Simulation summary

Q: What does RPBE//rev-vdW-DF2 give for the reaction MoCp(CO)* → Mo(Cp)* + CO* on Mo(111) (remark: this method puts whole depositions too far uphill)?
A: The energy of reaction with all species adsorbed separately is -0.84 eV.

Task: estimate the r²SCAN+rVV10 result for the (100) surface of antipolar orthorhombic (Pbca) Hf0.5Zr0.5O2 (long axis a, bare, lowest termination found) (remark: not checked against measurements).
Answer: surface energy 2.10 J/m²

Q: What does harmonic transition-state theory on rev-vdW-DF2 give for SiCl₂SiCl₃* → SiCl₃* + SiCl₂* on Si-terminated tetragonal MoSi₂(112) (remark: this method missed its lab check on barriers; only an estimate, as no saddle converged)?
A: The log10(k1/s⁻¹), forward step, T = 200 °C is 6.4, the log10(k1/s⁻¹), forward step, T = 300 °C is 7.4, the log10(k1/s⁻¹), forward step, T = 400 °C is 8.1 and the log10 kb (s⁻¹ per site, unit coverages) at 300 °C is 3.1.

Task: estimate the transition-state theory on HSE06-D3(BJ)//r²SCAN+rVV10 result for the reaction Mo(CO)6 → MoC6O6(NH2)* (in which the surface's Si-N bond parts, with what it took from the surface in brackets) at a full inhibitor layer of acetylacetone (enol) (bound by Hacac + NH2* → C5H7O2* + NH3; 3.4 per nm²) on a-Si₃N₄ with 4.3 NH₂/nm² and 4.3 NH/nm² (1.16 nm² cell, gas at 10 Pa) (remark: not checked against measurements; from a constrained structure, not a true saddle; its edge-sharing tetrahedra may be unusually reactive; one patch of a glass that a learned potential made; the slab has a lower form; with estimated vibrations).
Answer: log10 of the first-order rate constant for reaction of the adsorbed species, in s⁻¹, at 250 °C -30.7

Q: What does ωB97X-D3(BJ) give for gaseous SbI3⁺ (doublet, rearranged, cation of: antimony triiodide)?
A: The shortest d(Sb–I) is 2.603 Å.

Task: estimate the CCSD(T)//ωB97X-D3(BJ) result for the gas-phase ligand exchange GeCl4 + AlI3 → GeCl3I + AlClI2 (remark: not checked against measurements).
Answer: ΔH of reaction at 298 K -17.6 kJ/mol

Q: What does LC-ωPBE-D3(BJ)/SMD//B3LYP-D4 give for Si–O bond cleavage in Si(CH₃)₃-OSi(CH₃)₃ by H2O in the aqueous phase (3 further explicit waters, in pure water, direct path with no adduct) (remark: this method missed its lab check)?
A: The Gibbs free energy of activation ΔG‡ at 25 °C for the greatest climb from the reactants or any previously reached minimum is 164.0 kJ/mol and the log10 of the pseudo-first-order Eyring rate constant per bond in s⁻¹ at 25 °C in pure water is -15.9.

Task: estimate the optB88-vdW//rev-vdW-DF2 result for the elementary step SiClI* → SiI* + Cl* at the Ni/Si-terminated (111) surface of NiSi (remark: not checked against measurements; the surface itself rearranges; a bond is so stretched that an adsorbate may be little more than its pieces).
Answer: energy of reaction with all species adsorbed separately -0.79 eV

Task: estimate the r²SCAN+rVV10 result for the reaction Ga-O + HF → Ga-F + H-O of one molecule with one Ga-O bond in amorphous InGaZnO₄ network (at one 1.89 Å bond picked for a low product, with the attacked Ga bonded to 5 O, and the leaving O to 2 Ga and 1 Zn at angles of 96° and 149° to the bond, in the product) (remark: a learned potential made the glass; other bonds change too; the molecule falls apart with no barrier; the attacked bond doesn't fully break).
Answer: Ga–O distance for the scissile bond (attacked to departing atom) 2.11 Å, r(Ga_attacked–F_molecule) 2.10 Å, interatomic distance between the reacting molecule's F and the migrating H 3.37 Å and O(leaving)–H(transferred) distance 1.01 Å

Task: estimate the r²SCAN-D4//PBE0-D3(BJ) result for the gas-phase reaction ZrCl3(NHMe) → ZrCl3 + NHMe (remark: not checked against measurements).
Answer: bond dissociation energy at 298 K (as an enthalpy) 377.5 kJ/mol

Task: estimate the DD-r²SCAN result for a vacancy of O next to a vacancy of O in rutile GeO2 (P42/mnm) (in its lowest form at each charge) (remark: not checked against measurements).
Answer: charge-state transition level (+2/+1) referenced to the VBM 3.72 eV, shift per unit pressure of the (+2/+1) defect level measured from the valence band edge, ET − EV 6 meV/GPa and shift per unit pressure of the (+2/+1) trap depth measured from the conduction band edge, EC − ET 47 meV/GPa

Task: estimate the ωB97M-V//ωB97X-D3(BJ) result for the gas-phase dissociation GeCl3(OSiMe3)⁻ → GeCl3 + OSiMe3⁻ (remark: not checked against measurements).
Answer: 0 K dissociation energy 3.17 eV